DFT results

ferroelectric orthorhombic hafnium(IV) oxide, Si atom occupying a Hf lattice site (SiHf), net magnetization 1 μB (q = -1), 0 μB (q = -2) by HSE06 + one-dimensional multiphonon theory (remark: such values missed their lab check badly, and real capture can be far faster) → direct nonradiative multiphonon electron capture cross section at T = 300 K, initial charge state -1 7.4e-17 cm², direct nonradiative multiphonon electron capture cross section at T = 150 K, initial charge state -1 2.2e-17 cm², direct nonradiative multiphonon electron capture cross section at T = 450 K, initial charge state -1 1.2e-16 cm², Cn (300 K, direct multiphonon capture, defect charge q = -1 before capture) 6.3e-10 cm³/s, Ea of the electron capture cross section around 300 K, defect initially in charge state -1 0.03 eV